Calculated properties

| crystal | system | method | remark | E(Al in the given layer) − E(Al at the film center) [eV per Al] |
|---|---|---|---|---|
| free-standing (1̄11) slab of monoclinic (P21/c) ZrO₂ with 6 cation layers | bare 2×1 supercell of 89 Å² with 2 Al substituting for Zr and 1 O vacancy, dopants in cation layer 2 from the surface | PBEsol on r2SCAN+rVV10 geometries | the same calculation in r2SCAN+rVV10 missed its lab check | -0.239 |
| a free-standing (101) film of 6 cation layers cut from anatase (I41/amd) TiO2 | 2×1 cell, bare, doped with 1 Al for Ti and 1 F for O per 39 Å² cell, dopants in the second cation layer | LDA on r2SCAN+rVV10 geometries | the same calculation in r2SCAN+rVV10 missed its lab check | -0.062 |
| Pca2_1 HfO₂ (010) slab in vacuum (6 cation layers) | polar axis c, 2×1 cell, bare, doped with 1 Al for Hf and 1 interstitial H per 53 Å² cell, dopants in the second cation layer at the face with the higher vacuum level before doping | PBEsol on r2SCAN+rVV10 geometries | the same calculation in r2SCAN+rVV10 missed its lab check | -0.870 |